crystal  case  theory  remark  result
sapphire (Al₂O₃)  (Mg(Al) + Y(Al)) complex, global-minimum configuration found for each charge state  HSE  not checked against measurements  relaxation volume at charge -1, Fermi level at the top of the valence band 18.2 Å³; charge-state -1 relaxation volume, Fermi level pinned to the conduction band edge 10.0 Å³; change in formation energy per unit tensile biaxial strain in the (001) plane for charge state -1 with the Fermi level at the valence band maximum -617 meV/%; lowest slope of formation energy vs. tensile strain among defect orientations, uniaxial stress along [100], charge -1, Fermi level at the valence band maximum -232 meV/%; formation energy change per unit tensile strain under [100] uniaxial stress, highest value over orientations, q = -1, E_F at the valence band maximum -202 meV/%
fluorinated monoclinic HfO2(-111), with 18.3 F per nm²  ligand transfer F* + AlCl(CH3)2 → Cl* + AlF(CH3)2, which hands Cl to a top Hf atom (originally bonded to 5 F and 3 O), 1.31 nm² cell  ωB97M-V//r2SCAN+rVV10  not checked against measurements; the starting site has a lower form; the surface is metastable, as it has a lower form  energy of the deepest well located, relative to the separated reactants -1.76 eV